Computed values

| Formula | Symmetry | System | Theory | Remark | Result |
|---|---|---|---|---|---|
| Na<sub>2</sub>Ni(SeO<sub>4</sub>)<sub>2</sub>·2H<sub>2</sub>O | P-1 | (001) surface plane, O<sub>2</sub>H termination above H | r²SCAN+U | - | scalar surface stress ½ Tr f (positive if tensile) 0.5 N/m |
| Y<sub>4</sub>C<sub>5</sub> | Pbam | (010) surface plane, a half-occupied layer of Y termination above C | r2SCAN meta-GGA | - | WF 2.85 eV |
| Na<sub>2</sub>Ga<sub>2</sub>GeO<sub>6</sub> | C2/m | Ga-on-Ge antisite (Ga<sub>Ge</sub>) | HSE06 hybrid DFT | further charges may be stable | (0/-) level relative to the valence band maximum 0.85 eV; (0/-) level's depth below the conduction band minimum 4.30 eV |
| Sr<sub>14</sub>Al<sub>8</sub>Ge<sub>3</sub> | R-3 | (01-12) surface plane, a half-occupied layer of Sr termination above Al, from the bulk band edges | r2SCAN meta-GGA | - | ionisation energy 2.96 eV |
| α-Bi<sub>2</sub>O<sub>3</sub> | P2<sub>1</sub>/c | missing Bi atom (V<sub>Bi</sub>), on the 4e position, fractional coordinates 0.02, 0.18, 0.36 | r²SCAN with HSE06 band edges | further charges may be stable | (2+/-) level relative to the valence band maximum 0.77 eV; (2+/-) level's depth below the conduction band minimum 2.60 eV; (-/3-) level relative to the valence band maximum 0.88 eV; (-/3-) level's depth below the conduction band minimum 2.49 eV |
| BaZn<sub>2</sub>O<sub>3</sub> | Immm | Li-on-Zn substitution (Li<sub>Zn</sub>), growth conditions giving the lowest defect formation energy | r²SCAN with HSE06 band edges | further charges may be stable | E<sub>f</sub>(q = +1, E<sub>F</sub> = E<sub>VBM</sub>) 1.40 eV; E<sub>f</sub>(q = -1, E<sub>F</sub> = E<sub>VBM</sub>) 1.31 eV |
| LaSi2P6 | Cmc21 | (110) surface, ending in P over 2 P | r2SCAN meta-GGA | - | WF 4.76 eV |
| Ca<sub>3</sub>SbBO<sub>3</sub> | P6<sub>3</sub>/mmc | Si-on-B substitution (Si<sub>B</sub>) | r²SCAN with HSE06 band edges | - | zero-phonon line for hole capture in charge state -1 1.52 eV; lattice relaxation energy for hole capture by the -1 charge state 0.67 eV; average phonon energy for hole capture in charge state -1 59 meV; Huang–Rhys factor (lower bound) for hole capture in the -1 charge state 11.3; classical barrier for nonradiative hole capture in charge state -1 0.27 eV; luminescence peak if a centre of charge -1 captures a hole radiatively 0.85 eV |